Al3Fe3Mn4V (Cmcm, No. 63) was studied in DFT (r2SCAN), where its net magnetization equals 0.00 Bohr magnetons per atom.
Sr2Mn2BiAs3 (Pmmn) was studied in DFT (r2SCAN), where its net magnetization equals 0.00 Bohr magnetons per atom.
TiVO4 (Cmmm) was studied in r²SCAN+rVV10, where its mean atomic volume equals 10.0 Å³/atom.
niobium trifluoride (Pm-3m, No. 221) was studied in DFT (PBE), where its mean atomic volume equals 18.0 Å³/atom.